r2SCAN + spin-orbit coupling predicts that monoclinic K6HBr3Cl2 (space group C2/m, #12) has a valence spin splitting of 0.00 meV, a valence spin splitting coefficient α of 0.00 eV Å, a conduction spin splitting of 0.00 meV and a conduction spin splitting coefficient α of 0.00 eV Å.

r2SCAN + spin-orbit coupling predicts that CuMg30AlO32 (space group P4/mmm) has a valence spin splitting of 0.00 meV, a valence spin splitting coefficient α of 0.00 eV Å, a conduction spin splitting of 0.00 meV and a conduction spin splitting coefficient α of 0.00 eV Å.

r²SCAN gives monoclinic YAgZn11 (space group C2/m, #12) a width of hyperbolic range of 0.00 eV and a mean interband ε2 from 800 to 2500 nm of 44.

r²SCAN predicts that Mg8Ir2In (space group C2/m) has a width of hyperbolic range of 0.00 eV and a mean interband ε2 from 800 to 2500 nm of 49.

r2SCAN+rVV10 gives monoclinic RbTlSnSe3 (space group C2/m, #12) a volume of 33.9 Å³ per atom.

HSE gives triclinic C7H8CuIN2O2 (space group P-1, #2) a calculated band gap of 2.37 eV.

r²SCAN predicts that monoclinic Ta2Se (space group C2/m, #12) has a permittivity at 633 nm (ε1) of 2.4 and a permittivity at 633 nm (ε2) of 20.

r2SCAN+rVV10 predicts that trigonal La6Al3Se14 (space group P3, #143) has a plasma frequency of 1.05 eV, a rms Fermi velocity of 1.80 ×10⁵ m/s, a resistivity times mean free path of 87.4 ×10⁻¹⁶ Ω m², a lowest plasma frequency of 0.85 eV, a highest plasma frequency of 1.36 eV and a resistivity times mean free path along best axis of 52.9 ×10⁻¹⁶ Ω m².

r2SCAN+rVV10 gives Fr2KYCl6 (space group Fm-3m) an energy of formation of -2.53 eV per atom.

r²SCAN predicts that CaBiTaO6 (space group P-31c) has an electrons per atom (filled shells, O 2p) of 5.0 and a band centre from the valence band top (filled shells, O 2p) of -1.74 eV.

r²SCAN gives BiIn2SbO8 (space group Cmmm) a field gradient Vzz (Bi) of 34.6 ×10²¹ V/m², a field gradient's asymmetry (Bi) of 0.78, a quadrupole coupling size (Bi) of 353 MHz, a highest NQR line (Bi) of 55.8 MHz, a field gradient Vzz (In) of -5.66 ×10²¹ V/m² and a field gradient's asymmetry (In) of 1.

r²SCAN gives tetragonal Ta2VFe (space group P4/mmm, #123) an energy of formation of -0.05 eV per atom.

r2SCAN+U predicts that rhombohedral RbMn(NO2)3 (space group R3, #146) has an electron density of states mass of 14 m_e, an effective density of conduction states at 300 K of 1.3e+21 per cm³, a distance to the next conduction band of its spin of 0.01 eV, a hole mass of 6.3 m_e, a hole density of states mass of 7.0 m_e and an effective density of valence states at 300 K of 4.6e+20 per cm³.

r2SCAN + spin-orbit coupling predicts that tetragonal Sr3Ge2O7 (space group I4/mmm, #139) has a valence spin splitting of 0.00 meV, a valence spin splitting coefficient α of 0.00 eV Å, a conduction spin splitting of 0.00 meV and a conduction spin splitting coefficient α of 0.00 eV Å.

r²SCAN predicts that rhombohedral CaSnB2S6 (space group R-3, #148) has a bulk over shear modulus of 2.10, a longitudinal sound speed of 5.58 km/s, a transverse sound speed of 3.01 km/s, a mean sound speed of 3.36 km/s, a Debye temperature of 362 K and a minimum lattice thermal conductivity of 0.84 W/(m K).

HSE gives BiMg2RhO6 (space group R3) a calculated least direct gap of 1.24 eV, a calculated band gap with spin-orbit coupling of 1.03 eV and a calculated least direct gap with spin-orbit coupling of 1.19 eV.

r2SCAN+rVV10 shifted to the HSE06 gap predicts that monoclinic BaCuNpSe3 (space group P21/m, #11) has a refractive index at long wavelengths of 2.70, an electronic permittivity of 7.28, a refractive index at 589 nm of 2.82, a birefringence at long wavelengths of 0.327, a birefringence at 589 nm of 0.456 and an onset of direct absorption at 1 per μm of 1.28 eV.

r2SCAN+rVV10 shifted to the HSE06 gap predicts that tetragonal Tl3BeCl5 (space group I4/mcm, #140) has an onset of direct absorption at 1 per μm of 4.65 eV, a calculated onset above band gap of 0.20 eV, an onset of direct absorption at 10 per μm of 5.05 eV, a direct absorption at 589 nm of 0.00 per μm and an efficiency of an ideal solar cell 0.5 μm thick by direct absorption of 0.0 %.

r2SCAN+rVV10 predicts that monoclinic C9H19O4PSi (space group P21, #4) has a mean electron mass of 6.00 electron masses.

r²SCAN predicts that tetragonal YHfGa6 (space group P4/mmm, #123) has a field gradient Vzz (Y) of 2.86 ×10²¹ V/m², a field gradient's asymmetry (Y) of 0.00, a field gradient Vzz (Hf) of -7.61 ×10²¹ V/m², a field gradient's asymmetry (Hf) of 0.00, a quadrupole coupling size (Hf) of 620 MHz and a highest NQR line (Hf) of 133 MHz.

r2SCAN+rVV10 predicts that rhombohedral Rb4Sm3NpS8 (space group R-3m, #166) has a site moments without 4f moments (Np) of 3.63 μB.

r²SCAN predicts that hexagonal Hf2Al (space group P63/mmc, #194) has a wavelength (dip in reflectance) of 580 nm and a reflectance (dip in reflectance) of 45 %.

r²SCAN predicts that Pd2AgTe (space group Fm-3m) has an energy of formation of -0.17 eV per atom.

r²SCAN gives tetragonal NiSn2Te2F2 (space group P-4m2, #115) a states at Fermi level with spin-orbit coupling of 0.46 per eV per atom.

r2SCAN+rVV10 predicts that RbAgPuTe3 (space group Cmcm) has a nearest neighbours (Ag–Te) of 2.76 Å, a nearest neighbours (Pu–Te) of 3.07 Å and a nearest neighbours (Rb–Te) of 3.65 Å.

r2SCAN+rVV10 gives monoclinic Cs3Y2PuTe6 (space group C2/m, #12) a sizes of spin moments (with spin-orbit coupling, Pu) of 4.80 μB and a net spin moment (with spin-orbit coupling) of 4.87 μB per formula unit.

r²SCAN predicts that orthorhombic SrIrIn2 (space group Cmcm, #63) has a shear modulus of 27.4 GPa, a Young's modulus of 71.5 GPa, a Poisson ratio of 0.30, a density of 8.72 g/cm³, a hydrostatic bulk modulus of 57.2 GPa and a universal anisotropy index of 2.2.

r2SCAN+U predicts that tetragonal RbK3Mn2F12 (space group P-4m2, #115) has a volume of 15.4 Å³ per atom.

r²SCAN gives tetragonal ZrRhPtZn (space group I-4m2, #119) a reflectance (450 nm) of 50 %, a reflectance (550 nm) of 50 %, a reflectance (633 nm) of 52 % and a reflectance (650 nm) of 52 %.

r2SCAN shifted to the HSE06 gap predicts that monoclinic Rb2ZrW3O12 (space group C2, #5) has an onset of direct absorption at 1 per μm of 4.66 eV, a calculated onset above band gap of 0.25 eV, an onset of direct absorption at 10 per μm of 5.15 eV, a direct absorption at 589 nm of 0.00 per μm and an efficiency of an ideal solar cell 0.5 μm thick by direct absorption of 0.0 %.

r²SCAN predicts that hexagonal TaMnGaC (space group P63mc, #186) has a mean Bader basin volume (Ta) of 13.4 Å³, a mean Bader basin volume (Mn) of 10.5 Å³, a mean Bader basin volume (Ga) of 18.1 Å³ and a mean Bader basin volume (C) of 10.9 Å³.

r2SCAN+U predicts that PbFe3O(PO4)3 (space group P21/m) has an electrons per atom (filled shells, P 3p) of 1.0, a band centre from the valence band top (filled shells, P 3p) of -5.35 eV, an electrons per atom (filled shells, O 2p) of 5.1 and a band centre from the valence band top (filled shells, O 2p) of -3.09 eV.